## Sn₄Se₂STe (space group Cmmm, orthorhombic), in the unit cell of Pb₄Se₂STe
B3LYP results
computed band gap: 0.74 eV

## wolframite NiWO₄, +3% equibiaxial strain in (100)
HISS results
remark: not the ground state
net magnetic moment: 0.33 μB/atom

## InGa3Al4As8 (space group R3m)
MACE-MPA-0 (machine-learned potential) results
formation energy: -0.39 eV/atom

## Au₃In₄ (space group R3̄m, rhombohedral)
LDA results
remark: doubtful: it includes the strain energy of another functional's geometry
formation energy: -0.18 eV/atom